Computed values

Within r²SCAN, ordered Ag2AuTa0.5Nb0.5Se4 in P-4m2 is found to have a mean electronic relative permittivity of 5.796 and a long-wavelength refractive index (mean over directions) of 2.408. Within PBEsol, CdSiGeO5 in C2/c is found to have a mean electronic relative permittivity of 4.047 and a long-wavelength refractive index (mean over directions) of 2.012. BeZnSi2P4 in I-4 was studied in AK13, where its mean electronic relative permittivity equals 8.186 and its long-wavelength refractive index (mean over directions) equals 2.861. silver bismuth tungstate (AgBiW2O8) in P-1 was studied in r²SCAN, where its mean electronic relative permittivity equals 5.567 and its long-wavelength refractive index (mean over directions) equals 2.359. Lu4Te3SeS3 in C2 was studied in PBEsol (remark: doubtful), where its mean electronic relative permittivity equals 9.992 and its long-wavelength refractive index (mean over directions) equals 3.161. Within SOGGA, ordered Cs1.5Rb0.5PdH4 in P-4 is found to have a mean electronic relative permittivity of 2.950, a long-wavelength refractive index (mean over directions) of 1.718 and a birefringence (extraordinary less ordinary index) of 0.019. Rb2AcYTe2S2 in P2/m was studied in r²SCAN, where its mean electronic relative permittivity equals 4.769 and its long-wavelength refractive index (mean over directions) equals 2.184. barium nickel trioxide (BaNiO3) in P63mc (+1.5% strain applied along the [11-20] axis) was studied in PBEsol (remark: doubtful), where its mean electronic relative permittivity equals 6.291 and its long-wavelength refractive index (mean over directions) equals 2.508. ordered Hf0.5Zr0.5SnO4 in Immm was studied in LDA, where its mean electronic relative permittivity equals 4.534 and its long-wavelength refractive index (mean over directions) equals 2.129. BeZnCdTe3 in Cc was studied in AK13, where its mean electronic relative permittivity equals 6.861 and its long-wavelength refractive index (mean over directions) equals 2.619. Within PBEsol, Cs2SrZn2S4 in C2/m is found to have a mean electronic relative permittivity of 4.656 and a long-wavelength refractive index (mean over directions) of 2.158. Within PBEsol, ordered Al0.5Sc0.5N in C2/m (ε_biax = -1.5% in the (100) plane) (remark: doubtful) is found to have a mean electronic relative permittivity of 8.311 and a long-wavelength refractive index (mean over directions) of 2.883. Within r2SCAN+D3(BJ)-ATM, CaCdSn2P4 in I-4 (remark: doubtful) is found to have a mean electronic relative permittivity of 8.951 and a long-wavelength refractive index (mean over directions) of 2.992. potassium acid fluoride (KHF2) in R-3m was studied in r2SCAN+D4, where its mean electronic relative permittivity equals 1.674, its long-wavelength refractive index (mean over directions) equals 1.294 and its birefringence (extraordinary less ordinary index) equals 0.045. In the lab, KHF2 (I4/mcm) shows a refractive index of 1.354 (single crystal, at 589 nm, in the basal plane). Within r²SCAN, CsKLi4LaAcAs4 in Cm is found to have a mean electronic relative permittivity of 7.595 and a long-wavelength refractive index (mean over directions) of 2.756. Within PBEsol, ordered KNaS0.5Se0.5 in P4mm is found to have a mean electronic relative permittivity of 3.783, a long-wavelength refractive index (mean over directions) of 1.945 and a birefringence (extraordinary less ordinary index) of -0.005.